{"formula": "TaRh₆Sn", "sg": "P4/mmm, no. 123", "xc": "r²SCAN", "density of states at the Fermi level with spin-orbit coupling [per eV per atom]": 0.54}
{"formula": "Ca₆AuBi₅", "sg": "Cmmm, no. 65", "xc": "r2SCAN+rVV10", "density of states at the Fermi level with spin-orbit coupling [per eV per atom]": 0.44}
{"formula": "V₂WSe₂S₄", "sg": "P3m1, no. 156", "xc": "r2SCAN+rVV10", "density of states at the Fermi level with spin-orbit coupling [per eV per atom]": 0.17}
{"formula": "ZrWSi", "sg": "Pnma, no. 62", "xc": "r²SCAN", "density of states at the Fermi level with spin-orbit coupling [per eV per atom]": 0.35, "SOC-corrected cohesive energy [eV atom⁻¹]": 6.62}
{"formula": "Eu₄Pa₃O₁₂", "sg": "P1, no. 1", "xc": "r²SCAN", "density of states at the Fermi level with spin-orbit coupling [per eV per atom]": 0.77}
{"formula": "TaW₂Mo₈", "sg": "C2/m, no. 12", "xc": "r²SCAN", "density of states at the Fermi level with spin-orbit coupling [per eV per atom]": 0.44}
{"formula": "V₂W₇", "sg": "P3̄m1, no. 164", "xc": "r²SCAN", "density of states at the Fermi level with spin-orbit coupling [per eV per atom]": 0.37, "SOC-corrected cohesive energy [eV atom⁻¹]": 7.02}
{"formula": "ZrIrPt₂", "sg": "P4/mmm, no. 123", "xc": "r²SCAN", "density of states at the Fermi level with spin-orbit coupling [per eV per atom]": 0.68, "SOC-corrected cohesive energy [eV atom⁻¹]": 6.53}
{"formula": "MnRh₁₂Pt₃", "sg": "P4/mmm, no. 123", "xc": "r²SCAN", "density of states at the Fermi level with spin-orbit coupling [per eV per atom]": 1.32, "SOC-corrected cohesive energy [eV atom⁻¹]": 5.18}
{"formula": "LiTl₂Os₃O₁₂", "sg": "R3̄m, no. 166", "xc": "r²SCAN", "density of states at the Fermi level with spin-orbit coupling [per eV per atom]": 0.17}
{"formula": "ScHf", "sg": "Pmmn, no. 59", "xc": "r²SCAN", "density of states at the Fermi level with spin-orbit coupling [per eV per atom]": 1.31, "SOC-corrected cohesive energy [eV atom⁻¹]": 5.00}
{"formula": "SrHfP₂", "sg": "R3m, no. 160", "xc": "r²SCAN", "density of states at the Fermi level with spin-orbit coupling [per eV per atom]": 0.11}
{"formula": "Zr₂Pt₉Ag", "sg": "P4/mmm, no. 123", "xc": "r²SCAN", "density of states at the Fermi level with spin-orbit coupling [per eV per atom]": 0.70}
{"formula": "Zr5FePb3", "sg": "P63/mcm", "xc": "r²SCAN", "density of states at the Fermi level with spin-orbit coupling [per eV per atom]": 0.64}
{"formula": "Ba₂Sr₆Ir", "sg": "Fm3̄m, no. 225", "xc": "r²SCAN", "density of states at the Fermi level with spin-orbit coupling [per eV per atom]": 0.80}
{"formula": "VPd₂Pt", "sg": "P4/mmm, no. 123", "xc": "r²SCAN", "density of states at the Fermi level with spin-orbit coupling [per eV per atom]": 0.91}
{"formula": "Y₃RhPt₂Zn₂In", "sg": "Amm2, no. 38", "xc": "r²SCAN", "density of states at the Fermi level with spin-orbit coupling [per eV per atom]": 0.70}
{"formula": "Ti₂FeIr", "sg": "Fm3̄m, no. 225", "xc": "r²SCAN", "density of states at the Fermi level with spin-orbit coupling [per eV per atom]": 0.45, "SOC-corrected cohesive energy [eV atom⁻¹]": 5.74}
{"formula": "Rh₃Bi₂As₂", "sg": "P2₁/c, no. 14", "xc": "r²SCAN", "density of states at the Fermi level with spin-orbit coupling [per eV per atom]": 0.62}
{"formula": "Sc₄AuInC₂", "sg": "P6̄m2, no. 187", "xc": "r²SCAN", "density of states at the Fermi level with spin-orbit coupling [per eV per atom]": 0.36}
{"formula": "Sc₄Ir₂Si", "sg": "R3̄m, no. 166", "xc": "r²SCAN", "density of states at the Fermi level with spin-orbit coupling [per eV per atom]": 0.38, "SOC-corrected cohesive energy [eV atom⁻¹]": 5.64}
{"formula": "Rh3SnB", "sg": "R-3m", "xc": "r²SCAN", "density of states at the Fermi level with spin-orbit coupling [per eV per atom]": 0.58}
{"formula": "Mg₆Au₅Ge", "sg": "Cmmm, no. 65", "xc": "r²SCAN", "density of states at the Fermi level with spin-orbit coupling [per eV per atom]": 0.29}
{"formula": "AgTe₄Se₇", "sg": "Cm, no. 8", "xc": "r2SCAN+rVV10", "density of states at the Fermi level with spin-orbit coupling [per eV per atom]": 0.35}
{"formula": "La2SbN", "sg": "P4/nmm", "xc": "r2SCAN+rVV10", "density of states at the Fermi level with spin-orbit coupling [per eV per atom]": 0.06}
{"formula": "Au₁₂Zn₃Al", "sg": "P4/mmm, no. 123", "xc": "r²SCAN", "density of states at the Fermi level with spin-orbit coupling [per eV per atom]": 0.31}
{"formula": "Hf₂TiPd₄As₄", "sg": "Pm, no. 6", "xc": "r²SCAN", "density of states at the Fermi level with spin-orbit coupling [per eV per atom]": 0.12}
{"formula": "HfTiSn", "sg": "P4/nmm", "xc": "r²SCAN", "density of states at the Fermi level with spin-orbit coupling [per eV per atom]": 0.49}
{"formula": "UMnB₄", "sg": "Pbam, no. 55", "xc": "r²SCAN", "density of states at the Fermi level with spin-orbit coupling [per eV per atom]": 0.48}
{"formula": "Na₃SnAs₃", "sg": "Cm, no. 8", "xc": "r2SCAN+rVV10", "density of states at the Fermi level with spin-orbit coupling [per eV per atom]": 0.06}
{"formula": "RbPu₂Cl₅", "sg": "I4/mcm, no. 140", "xc": "r2SCAN+rVV10", "density of states at the Fermi level with spin-orbit coupling [per eV per atom]": 0.32}
{"formula": "Ta3MnRu4", "sg": "Pmmm", "xc": "r²SCAN", "density of states at the Fermi level with spin-orbit coupling [per eV per atom]": 0.39, "SOC-corrected cohesive energy [eV atom⁻¹]": 6.70}